Calculations on trigonal Be4Ni2N3 in #164 with GGA-PBE yield a ΔEf of -0.60 eV/atom.
Calculations on rhombohedral CuMgScS3 in #160 with HSE yield a ΔEf of -1.49 eV/atom.
Calculations on HfMnCo2 in Fm-3m with r²SCAN yield a ΔEf of -0.34 eV/atom.
With r²SCAN+U+rVV10, we obtain for orthorhombic Rb2V2HCl5 in #38 a ΔEf of -1.62 eV/atom.
Calculations on trigonal RbGeIO6 in #149 with HSE yield a ΔEf of -1.03 eV/atom.
With r²SCAN, we obtain for trigonal Na5Cr2Nb3O10 in #156 a ΔEf of -2.39 eV/atom.
Calculations on CuPdS2 in Pmna with r²SCAN yield a ΔEf of -0.34 eV/atom.
With PBE0, we obtain for cubic cesium hexafluorobismuthate in #225 a ΔEf of -2.29 eV/atom.
With r²SCAN, we obtain for orthorhombic Na4LiAu3O4 in #31 a ΔEf of -1.12 eV/atom.
Calculations on rhombohedral Co3Fe2GeO8 in #160 with r²SCAN+U yield a ΔEf of -1.58 eV/atom.
Calculations on tetragonal MnPdH2 in #123 with r²SCAN yield a ΔEf of -0.08 eV/atom.
Calculations on RbAgHgTe2 in P2/m with HSEsol yield a ΔEf of -0.54 eV/atom.
With r²SCAN, we obtain for hexagonal LuCo3Cu2 in #191 a ΔEf of -0.09 eV/atom.
Calculations on hexagonal TiRhGa in #194 with r²SCAN yield a ΔEf of -0.79 eV/atom.
With r²SCAN, we obtain for tetragonal MnIF7 in #129 a ΔEf of -2.00 eV/atom.
Calculations on AsCl9 in P-1 with r²SCAN+D4 yield a ΔEf of -0.43 eV/atom.